Calculations on a Ga atom (bonded to 4 O; 3.42 Å from the defect) at an O vacancy (charge 0; the missing O was bonded to 3 In and 1 Ga; nearest metals Ga at 1.4 Å, In at 1.9 Å, In at 2.2 Å, In at 2.6 Å and Ga at 3.4 Å) in am-InGaZnO4 with HSE06 on r2SCAN geometries (remark: such values missed their lab check; a learned potential made the glass) yield a quadrupole coupling C_Q of ⁷¹Ga of 17.0 MHz.